At the r2SCAN+D3(BJ) level, substitutional Nb on the S site (Nb_S) in sulfur trioxide [No. 14] (1 out of 8) shows a computed widest gap near the Fermi level of 3.351 eV and a computed gap between filled and empty levels of 1.563 eV.
At the MACE-MPA-0 (machine-learned potential) level, Na3Ba3PBi2 [No. 189] (remark: without LO-TO splitting) shows a highest zone-center phonon of 178 cm⁻¹.
At the r2SCAN level, substitutional Sn on the Ga site (Sn_Ga) (13-fold site) in Ga4Co2RuY [No. 166] (1 out of 16) shows a density of states within about 0.4 eV of the Fermi level of 0.516 states/eV per atom.
At the LDA level, Ni2UP2 (100) [No. 139] (t_film = 3.7 Å) shows a magnetic moment of 0.5 μB per atom.
At the SOGGA11 level, BiCu3S4 [No. 215] shows a volume of 21 Å³ per atom.
At the r2SCAN level, rock-salt tantalum carbide (001) (t_film = 8.9 Å) shows a mean distance to the nearest neighbour of 2.131 Å, a distance between the film's outermost nuclei of 6.804 Å and a shortest distance between two atoms of 2.036 Å.
At the HSE06 level, Au2RhSc [No. 119] shows a density of states within about 0.4 eV of the Fermi level of 0.321 states/eV per atom.
At the HSE12 level, the (001) surface of RhPtPd4 [C2/m] (4.2 Å film) shows a density of states within about 0.2 eV of the Fermi level of 0.803 states/eV per atom.
According to PBEsol, a film, in (100) orientation, of Co3FeSc4 (thickness ≈ 9 Å, indexed as {110} in the underlying cubic cell, Ni substituted for the outermost Co) has a work function of 3.9 eV.
At the PET-OMat-S (machine-learned potential) level, BiCd2NaKSb [No. 8] shows a volume of 32 Å³ per atom.
At the WC level, substitutional Sn on the C site (Sn_C) (next to 4 Nb) in Nb2ZrSi2C5 [No. 156] (1 out of 20) shows a density of states within about 0.4 eV of the Fermi level of 0.272 states/eV per atom.
At the SOGGA level, Zn13Al2Cd9O24 [No. 143] (two solute atoms far from each other) (remark: doubtful: the moment doesn't fit the electron count, so bands are partly filled on this k-mesh) shows a net spin moment of the cell of 0.804 μB and a largest spin moment on one atom of 0.033 μB.
According to r2SCAN, Al2GaPAs2 (100) [No. 71] (t_film = 3.6 Å) has a surface energy of 0.4 J/m².
According to r2SCAN+rVV10, substitutional Sn on the In site (Sn_In) in InBa3Se4Cl [No. 140] (1 out of 4) has a net spin moment of the cell of 1 μB and a largest spin moment on one atom of 0.190 μB.
According to HSEsol, the (001) surface of Pd8InSn2 [Immm] (18.2 Å film) has a work function of 4.8 eV.
At the r2SCAN level, the (110) surface of MgZrRhZn [F-43m] (9.1 Å film) shows a density of states within about 0.2 eV of the Fermi level of 0.705 states/eV per atom.
According to r2SCAN+rVV10, the (100) surface of VP [I41md] (14.1 Å film) has a work function of 4.9 eV.
At the HSE06 level, Zn2GeSi2O8 [No. 12] (remark: doubtful: it includes the strain energy of another functional's geometry) shows a formation energy of -2.1 eV per atom.
At the PBEsol level, palladium sulfide (101) [No. 131] (t_film = 12.1 Å) shows an electron affinity of 5.4 eV.
At the MACE-MPA-0 (machine-learned potential) level, Y3CuGa2Al3 [P-62m] shows a shear modulus (Hill average) of 48.16 GPa, a Young's modulus (Hill average) of 119.5 GPa, an elastic constant C11 of 128.1 GPa, an elastic constant C12 of 52.30 GPa, an elastic constant C13 of 50.39 GPa and an elastic constant C33 of 127.9 GPa.
At the r2SCAN+rVV10+SOC level, Ge5Te6 [C2/m] shows a computed band gap of 0.0 eV.
According to BEEF-vdW, Re substituting for W (next to 8 W) in W3Mo [Fm-3m] (1 in 24) (remark: doubtful: it includes the strain energy of another functional's geometry) has a substitution energy of 0.0 eV.
According to vdW-DF2, Al2Ti5C3 MAX phase has a density of states within about 0.4 eV of the Fermi level of 0.376 states/eV per atom.
At the HSE06 level, calcium diselenite [No. 15] shows a computed smallest direct gap of 5.189 eV and a hole mass (harmonic mean over directions) of 3.044 m_e.